With HSE06, we obtain for amorphous InGaZnO₄ with one O atom replaced by F (O site, original bond lengths Zn–O 1.97 Å, Ga–O 2.01 Å, In–O 2.11 and 2.54 Å) (remark: a learned potential made the glass; not checked against measurements; one site in one model) a Fermi level, counted upwards from the conduction band minimum, at which the ion takes two electrons and parts into a neutral O vacancy and a distant ion (charge +1) of 0.50 eV.